First-principles data

Formula, Symmetry, Method, Result
ZnScY, I4mm, DFT (r2SCAN), bare conduction-electron plasma energy E_p 2.41 eV; lowest plasmon energy 12.92 eV; −Re(ε)/Im(ε) at a wavelength of 633 nm 0.00; solar absorptance of an opaque sample 45 %; VLT (10 nm film) 28 %; mean imaginary dielectric constant ε₂ due to interband transitions at wavelengths of 800 to 2500 nm 35
BiSn3, Fm-3m, r2SCAN+rVV10, bare conduction-electron plasma energy E_p 10.65 eV; lowest plasmon energy 13.78 eV; −Re(ε)/Im(ε) at a wavelength of 633 nm 1.3; solar absorptance of an opaque sample 13 %; VLT (10 nm film) 11 %; mean imaginary dielectric constant ε₂ due to interband transitions at wavelengths of 800 to 2500 nm 41
AuAgCs4As2, C2/m, r2SCAN+rVV10, electron DOS effective mass 0.64 mₑ; effective density of states at the conduction band edge at 300 K 1.3e+19 cm^-3; energy offset of the second conduction band from the first 0.45 eV; m_h* 1.5 mₑ; m_dh* 1.5 mₑ; N_V (300 K) 4.6e+19 cm^-3
C16H12AgClN2O4S, P-1, r2SCAN+rVV10, elastic tensor component C11 21.0 GPa; elastic tensor component C12 5.9 GPa; elastic tensor component C13 13.3 GPa; elastic tensor component C22 22.7 GPa; elastic tensor component C23 11.3 GPa; elastic tensor component C33 21.2 GPa
Tl2AcO, P4/nmm, r2SCAN+rVV10, imaginary dielectric function ε_2 (interband only) at 0.5 eV 5.8; imaginary dielectric function ε_2 (interband only) at 0.75 eV 6.4; imaginary dielectric function ε_2 (interband only) at 1 eV 12; imaginary dielectric function ε_2 (interband only) at 1.25 eV 18; imaginary dielectric function ε_2 (interband only) at 1.5 eV 21; imaginary dielectric function ε_2 (interband only) at 2 eV 17
La6Si7Br3, Pmmn, DFT (r2SCAN), elastic tensor component C44 31.6 GPa; elastic tensor component C55 32.5 GPa; elastic tensor component C66 48.2 GPa
AgNi8La3, R3m, DFT (r2SCAN), imaginary dielectric function ε_2 (interband only) at 3 eV 15; imaginary dielectric function ε_2 (interband only) at 5 eV 8.7
IrBaN, P4_2/mmc, DFT (r2SCAN), width of the hyperbolic frequency range 0.63 eV; mean imaginary dielectric constant ε₂ due to interband transitions at wavelengths of 800 to 2500 nm 8.3
RuAg2TlBr8, P2/m, r2SCAN+rVV10, Tl-site V_zz 11.4 ×10²¹ V/m²; electric field gradient asymmetry η at the thallium nucleus 0.19; Ag-site V_zz 3.56 ×10²¹ V/m²; electric field gradient asymmetry η at the silver nucleus 0.13; Ru-site V_zz -4.38 ×10²¹ V/m²; electric field gradient asymmetry η at the ruthenium nucleus 0.05
WMnBaO6, P312, r2SCAN+U, "pressure coefficient of the band gap dE_g/dP 18.2 meV/GPa; calculated bandgap volume deformation potential α_V -1.74 eV; calculated slope of the minimum direct gap vs. ln(V/V_0) -1.96 eV; volume dependence of the magnetic moment, ∂ln m/∂ln V 0.32; bulk modulus of elasticity 95.6 GPa"
Zn6La5Sr, Cmmm, DFT (r2SCAN), 5d-projected electron count per La site in the occupied bands 2.7; occupied La 5d band centre relative to E_F -1.58 eV; 4f-projected electron count per La site in the occupied bands 0.2; occupied La 4f band centre relative to E_F -0.92 eV; 3d-projected electron count per Zn site in the occupied bands 9.9; occupied Zn 3d band centre relative to E_F -7.21 eV
Ga4NiSr, Cmcm, DFT (r2SCAN), bulk modulus B 67 GPa